Formula, Case, Method, Zero-point energy [eV], min. harmonic vib. freq. [1/cm], Largest harmonic wavenumber [1/cm]
gaseous Mo(NCMe)⁺, "sextet, rearranged, cation of: (acetonitrile)molybdenum", ωB97X-D3(BJ), 1.277, 115, 3175